{"formula": "amorphous InGaZnO4 of low density (5.24 g/cm³)", "case": "O atom (bonded to 2 In and 1 Ga at 1.82 to 2.13 Å), defect-free, quenched sample 7", "xc": "r2SCAN with semicore states", "remark": "such values missed their lab check; a learned potential made the glass", "¹⁷O quadrupole coupling C_Q (eQV_zz/h) [MHz]": 4.44}